{"formula": "low-density a-InGaZnO4 model with ρ = 5.24 g·cm⁻³", "case": "Zn atom (with a share of the trapped electrons; neighbours O at 1.90, 1.98 and 2.20 Å; nearest metal Ga at 2.51 Å; 1.75 Å from the defect) at an O vacancy (charge 0; the missing O was bonded to 1 Ga and 3 Zn; nearest metals Ga at 1.6 Å, Zn at 1.7 Å, Zn at 2.5 Å, Zn at 2.6 Å and Zn at 3.7 Å)", "xc": "HSE06 on r2SCAN geometries", "remark": "such values missed their lab check; a learned potential made the glass", "QCC C_Q for Zn-67 [MHz]": 27.6, "electric-field-gradient (EFG) asymmetry η": 0.53}